Computed values

formula & space group & functional & remark & energy of mixing from Mg2Ge and Sr2Ge in the Fm-3m structure [meV/atom] \\
\hline
Sr5Mg3Ge4 & P-43m & LDA & doubtful: it includes the strain energy of another functional's geometry & 11.40 \\